DFT results

| compound | system | method | remark | E_ads − E_ads(clean surface), positive if weaker [eV] |
|---|---|---|---|---|
| TaI5(ads) on Al3Ta(110) (Al-term., 7.2 CH3/nm² preadsorbed) | surface cell area 1.4 nm² | rev-vdW-DF2 | this method missed its lab check on clean surfaces; an adsorbed state may be short-lived; the layer has a lower arrangement that the search missed; it binds differently on the clean surface | 2.11 |
| MoCp(CO)2(NO) adsorbed on Mo(110) precovered with 4.6 NH per nm² | surface cell area 1.75 nm² | rev-vdW-DF2 | this method missed its lab check on clean surfaces; an adsorbed state may be short-lived; it may split as it lands | 0.76 |
| SiH2I2 adsorbed on Ni/Si-terminated NiSi(111) precovered with 1.3 iPr-amd per nm² | 1.54 nm² cell, iPr-amd: N,N'-diisopropylacetamidinate | rev-vdW-DF2 | this method missed its lab check on clean surfaces; an adsorbed state may be short-lived; the clean surface's cell may differ in width; it binds differently on the clean surface | 0.05 |
| Ru(cymene)(chd) adsorbed on Ru(0001) precovered with 7.5 O per nm² | 1.59 nm² cell, chd: 1,3-cyclohexadiene, cymene: p-cymene | rev-vdW-DF2 | this method missed its lab check on clean surfaces; includes a transfer of charge that depends on the cell, and is probably overstated; it binds differently on the clean surface | 0.59 |
| SiH3N(CH3)2 adsorbed on the silicon-terminated (112) face of tetragonal MoSi2 already covered with 19.4 molybdenum atoms per square nanometer | surface cell area 1.24 nm² | r2SCAN+rVV10//rev-vdW-DF2 | the same calculation in rev-vdW-DF2 missed its lab check on clean surfaces; the surface itself rearranges; the layer rearranges into a lower form than its reference; an adsorbed state may be short-lived; it may split as it lands; it binds differently on the clean surface | -2.68 |
| NH3 adsorbate on Rh(111) predosed with 1.3 hfac per square nanometre | 1.57 nm² cell, hfac: hexafluoroacetylacetonate | rev-vdW-DF2 | this method missed its lab check on clean surfaces; the clean surface's cell may differ in width | -0.52 |
| SiH4 adsorbate on delta-Ni2Si(100) indexed with b < a < c, Ni termination, precovered with Si at 13.4 nm⁻² | surface cell area 1.05 nm² | RPBE//rev-vdW-DF2 | the same calculation in rev-vdW-DF2 missed its lab check on clean surfaces; it binds differently on the clean surface | 1.24 |
| atomic O adsorbed on Si-terminated PtSi(011) (axes b < a < c) precovered with 15.8 Si per nm² | 1.58 nm² cell | rev-vdW-DF2 | this method missed its lab check on clean surfaces; the surface itself rearranges; the search may have missed a lower arrangement of the layer | -0.62 |